formula	system	functional	remark	result
Cs (single atom) / free-standing pristine 1L 1T-HfS2	transition state for permeation through the layer	r2SCAN+rVV10	-	perpendicular distance from the mid-plane of the sheet 0.20 angstrom; electrons lost by Cs according to Bader charge analysis 0.71 e; nearest-neighbor Cs–Hf distance 2.89 angstrom; nearest-neighbor Cs–S distance 2.91 angstrom; sheet deformation energy 6.01 eV
Sn adatom on free-standing graphene with a tetravacancy (one C and its three nearest neighbours removed)	transition state for permeation through the layer	r2SCAN+rVV10	a lower path may be missing	perpendicular distance from the mid-plane of the sheet 0.02 angstrom; electrons lost by Sn according to Bader charge analysis 1.52 e; nearest-neighbor Sn–C distance 2.14 angstrom; sheet deformation energy 4.77 eV
Ru (single atom) / free-standing pristine 1L 1T-SnS2	adatom at its binding site	r2SCAN+rVV10	this method missed its lab check	perpendicular distance from the mid-plane of the sheet 2.07 angstrom
single manganese adatom on a suspended hexagonal SiO2 bilayer without defects	transition state for permeation through the layer	r2SCAN+rVV10	-	perpendicular distance from the mid-plane of the sheet 1.45 angstrom; electrons lost by Mn according to Bader charge analysis 0.32 e; Hirshfeld spin moment of Mn 4.67 μB; net spin moment 5 μB; nearest-neighbor Mn–O distance 2.72 angstrom; nearest-neighbor Mn–Si distance 3.07 angstrom
Nb adatom on free-standing graphene with a tetravacancy (one C and its three nearest neighbours removed)	adatom at its binding site	r2SCAN+rVV10	this method missed its lab check	perpendicular distance from the mid-plane of the sheet 0.19 angstrom
single Ta atom on unsupported monolayer hexagonal BN with one B vacancy at 6% equibiaxial tensile strain	adatom at its binding site	r2SCAN+rVV10	this method missed its lab check	perpendicular distance from the mid-plane of the sheet 0.36 angstrom
single Sb atom on freestanding 1H-NbS2 monolayer with an S divacancy formed by removing the top and bottom S atoms of one column	transition state for permeation through the layer	rev-vdW-DF2	-	perpendicular distance from the mid-plane of the sheet 0.25 angstrom; electrons lost by Sb according to Bader charge analysis -0.39 e; Hirshfeld spin moment of Sb 0.00 μB; net spin moment 0 μB; nearest-neighbor Sb–Nb distance 2.60 angstrom; sheet deformation energy 2.27 eV
lone sodium adatom on suspended monolayer graphene with a carbon monovacancy	transition state for permeation through the layer	r2SCAN+rVV10	-	perpendicular distance from the mid-plane of the sheet 0.02 angstrom; electrons lost by Na according to Bader charge analysis 0.81 e; Hirshfeld spin moment of Na 0.07 μB; net spin moment 1 μB; nearest-neighbor Na–C distance 1.94 angstrom; sheet deformation energy 3.74 eV
one Pt atom on free-standing monolayer h-BN with a four-atom hole (one N and its three neighbours) whose 6 rim atoms each carry one H	where it lands	r2SCAN+rVV10	this method missed its lab check	perpendicular distance from the mid-plane of the sheet 2.00 angstrom
single Mn atom on freestanding pristine monolayer InSe	adatom at its binding site	r2SCAN+rVV10	this method missed its lab check	perpendicular distance from the mid-plane of the sheet 4.14 angstrom
one He atom on free-standing pristine monolayer 1H-WSe2	in its physisorption well	r2SCAN+rVV10	-	perpendicular distance to the sheet mid-plane 5.11 angstrom; atoms-in-molecules (Bader) charge of the helium atom 0.00 e; minimum He(guest)–Se(sheet) distance 3.94 angstrom; largest shift in position of a sheet atom 0.00 angstrom; total magnetic moment 0.00 μB
lone Y atom on a substrate-free pristine 1H-MoSe2 single layer	adatom at its binding site	r2SCAN+rVV10	this method missed its lab check	perpendicular distance from the mid-plane of the sheet 3.59 angstrom
one Ru atom on substrate-free monolayer 1H-MoS2 with one vacant Mo site	adatom at its binding site	r2SCAN+rVV10	this method missed its lab check	perpendicular distance from the mid-plane of the sheet 2.35 angstrom
Cr single atom + V_Se(top) + V_Se(bottom), nearest pair, in free-standing 1T-HfSe2 monolayer	adatom at its binding site	r2SCAN+rVV10	this method missed its lab check	perpendicular distance from the mid-plane of the sheet 1.71 angstrom
Co adatom on freestanding perfect graphene, biaxially stretched by 2%	transition state for permeation through the layer	r2SCAN+rVV10	-	perpendicular distance from the mid-plane of the sheet 0.25 angstrom; electrons lost by Co according to Bader charge analysis 0.78 e; Hirshfeld spin moment of Co 0.88 μB; net spin moment 1 μB; nearest-neighbor Co–C distance 1.74 angstrom; sheet deformation energy 10.55 eV
one Pd atom on free-standing graphene with a four-atom vacancy (one C plus its three nearest neighbours removed) whose 6 rim atoms each carry one H	transition state for permeation through the layer	r2SCAN+rVV10	-	perpendicular distance from the mid-plane of the sheet 0.76 angstrom; electrons lost by Pd according to Bader charge analysis 0.30 e; Hirshfeld spin moment of Pd 0.00 μB; net spin moment 0 μB; nearest-neighbor Pd–C distance 2.12 angstrom; sheet deformation energy 0.79 eV